We ran optB88-vdW//rev-vdW-DF2 on the reaction Ir(C2H4)2(acac)* → Ir(CH3C(O)CC(CH3)O)(C2H4)2* + H* on Ir(111) precovered with 11.2 Al per nm² (1.61 nm² cell, acac: acetylacetonate) (remark: the same calculation in rev-vdW-DF2 missed its lab check on clean surfaces' barriers; the barrier may be too high, as the path starts above the reactants' lowest state; the surface itself rearranges; the search may have missed a lower arrangement of the layer; the clean surface's value is doubtful; it binds differently on the clean surface) and found that its change in transition-state energy from the clean surface, with both energies relative to the gas is -0.21 eV.
When the reaction Rh(MeCp)(chd)* → Rh(MeCp)* + chd* on Rh(211) precovered with 11.2 H per nm² (1.78 nm² cell, chd: 1,3-cyclohexadiene) is calculated with r2SCAN+rVV10//rev-vdW-DF2 (remark: the same calculation in rev-vdW-DF2 missed its lab check on clean surfaces' barriers; DFT didn't follow the whole path; an earlier saddle may be higher; the slab's lower magnetic state isn't used; the clean surface's value is doubtful; it binds differently on the clean surface), the change in transition-state energy from the clean surface, with both energies relative to the gas is 1.44 eV.
When Ta(CH3)3Cl2* dissociation to Ta(CH2)(CH3)2Cl2* + H* on the (10-12) face of Si-terminated TaSi2 carrying 3.9 N(CH3)2 per nm² (1.53 nm² cell) is calculated with rev-vdW-DF2 (remark: this method missed its lab check on clean surfaces' barriers; the surface itself rearranges; the layer rearranges into a higher form than its reference, and a lower one may exist; getting through the layer probably has a higher barrier; it binds differently on the clean surface), the change in transition-state energy from the clean surface, with both energies relative to the gas is 1.93 eV.
When the reaction Ru(CH2CHCHCH2)(CO)3* → Ru(CH2CHCHCH)(CO)3* + H* on Ru(0001) precovered with 7.5 CO per nm² (1.59 nm² cell) is calculated with r2SCAN+rVV10//rev-vdW-DF2 (remark: the same calculation in rev-vdW-DF2 missed its lab check on clean surfaces' barriers; it binds differently on the clean surface), the change in transition-state energy from the clean surface, with both energies relative to the gas is 1.76 eV.
We ran rev-vdW-DF2 on MoOF4* + H* → MoOF3* + HF* over Mo(110) at an H precoverage of 10.7 per nm² (1.12 nm² cell) (remark: this method missed its lab check on clean surfaces' barriers; the barrier may be too high, as the path starts above the reactants' lowest state; the clean surface's value is doubtful; the barrier may be too low, as DFT didn't follow the whole path) and found that its change in transition-state energy from the clean surface, with both energies relative to the gas is 0.92 eV.
We ran RPBE//rev-vdW-DF2 on H loss from adsorbed SiH3Cl to give SiH2Cl* and H* on Ni/Si-terminated NiSi(111) with 7.8 atoms/nm² of predeposited Ni (1.16 nm² cell) (remark: the saddle is mainly another motion than the bond's breaking; it binds differently on the clean surface; the clean surface's value is doubtful) and found that its change in transition-state energy from the clean surface, with both energies relative to the gas is -0.98 eV.
When H loss from W(CH3)6* to give W(CH2)(CH3)5* and H* on the Si-terminated (112) facet of tetragonal-phase WSi2 already carrying 18.5 W adatoms per nm² (1.24 nm² cell) is calculated with r2SCAN+rVV10//rev-vdW-DF2 (remark: the same calculation in rev-vdW-DF2 missed its lab check on clean surfaces' barriers; the layer is metastable; only an estimate, as no saddle converged; the clean surface's value is doubtful; further bonds break past the saddle; it binds differently on the clean surface), the change in transition-state energy from the clean surface, with both energies relative to the gas is -5.38 eV.
When the reaction Ti(N(CH3)2)2Cl2* → Ti(N(CH3)2)2Cl* + Cl* on Si-terminated C54-TiSi2(111) precovered with 8.8 Si per nm² (1.36 nm² cell) is calculated with RPBE//rev-vdW-DF2 (remark: DFT didn't follow the whole path; it binds differently on the clean surface), the change in transition-state energy from the clean surface, with both energies relative to the gas is 0.02 eV.
We ran rev-vdW-DF2 on the SiH3Cl* → SiH2Cl* + H* step on a CoSi(100) slab with Co/Si termination and 2.6 acac per nm² already adsorbed (1.56 nm² cell, acac: acetylacetonate) (remark: this method missed its lab check on clean surfaces' barriers; the barrier may be too high, as the path starts above the reactants' lowest state; the clean surface's cell may differ in width) and found that its change in transition-state energy from the clean surface, with both energies relative to the gas is 1.14 eV.
We ran optB88-vdW//rev-vdW-DF2 on the reaction Cu(hfac)(vtms)* → Cu(CF3C(O)CC(CF3)O)(vtms)* + H* on Al-terminated θ-CuAl2(001) precovered with 21.9 Cu per nm² (1.83 nm² cell, hfac: hexafluoroacetylacetonate, vtms: vinyltrimethylsilane, SiC5H12) (remark: the same calculation in rev-vdW-DF2 missed its lab check on clean surfaces' barriers; the surface itself rearranges; counts from the reactant's rearranged layer; the top may be too high, as its layer is in a higher form than the reactant's; the layer is metastable; the clean surface was searched harder than the layer; it binds differently on the clean surface) and found that its change in transition-state energy from the clean surface, with both energies relative to the gas is 1.52 eV.
We ran r2SCAN+rVV10//rev-vdW-DF2 on the reaction Ru(tmm)(CO)3* → Ru(CH2C(CH)CH2)(CO)3* + H* on Al-terminated RuAl(100) precovered with 14.9 Al per nm² (1.61 nm² cell, tmm: trimethylenemethane) (remark: the same calculation in rev-vdW-DF2 missed its lab check on clean surfaces' barriers; the surface itself rearranges; the layer is metastable; a lower path, on which other bonds change too, may exist; it binds differently on the clean surface) and found that its change in transition-state energy from the clean surface, with both energies relative to the gas is 0.04 eV.
When H loss from SiHCl3* to give SiCl3* and H* on the Si-terminated (112) facet of tetragonal-phase MoSi2 already carrying 8.1 Cl adatoms per nm² (1.24 nm² cell) is calculated with optB88-vdW//rev-vdW-DF2 (remark: the same calculation in rev-vdW-DF2 missed its lab check on clean surfaces' barriers; the layer has a lower arrangement that the search missed; the surface itself rearranges; the layer rearranges into a higher form than its reference, and a lower one may exist; may include a further rebuilding of the surface; it binds differently on the clean surface), the change in transition-state energy from the clean surface, with both energies relative to the gas is 1.90 eV.
When the reaction Co(EtCp)2* → Co(EtCp)* + (EtCp)* on Si-terminated CoSi2(111) precovered with 2.7 N(CH3)2 per nm² (1.49 nm² cell) is calculated with r2SCAN+rVV10//rev-vdW-DF2 (remark: the same calculation in rev-vdW-DF2 missed its lab check on clean surfaces' barriers; the clean surface's value is doubtful), the change in transition-state energy from the clean surface, with both energies relative to the gas is 0.88 eV.
When the reaction Al(dmap)(CH3)2* → Al(CH3)2* + dmap* on Al/Ni-terminated NiAl(110) precovered with 2.4 dmap per nm² (1.64 nm² cell, dmap: 1-dimethylamino-2-propoxide) is calculated with RPBE//rev-vdW-DF2 (remark: the layer has a lower arrangement that the search missed; the layer rearranges into a higher form than its reference, and a lower one may exist; it binds differently on the clean surface), the change in transition-state energy from the clean surface, with both energies relative to the gas is 1.90 eV.
We ran r2SCAN+rVV10//rev-vdW-DF2 on the reaction SiH3Cl* → SiH2Cl* + H* on Si-terminated PtSi(011) (axes b < a < c) precovered with 3.8 CH3 per nm² (1.58 nm² cell) (remark: the same calculation in rev-vdW-DF2 missed its lab check on clean surfaces' barriers; it binds differently on the clean surface) and found that its change in transition-state energy from the clean surface, with both energies relative to the gas is -0.14 eV.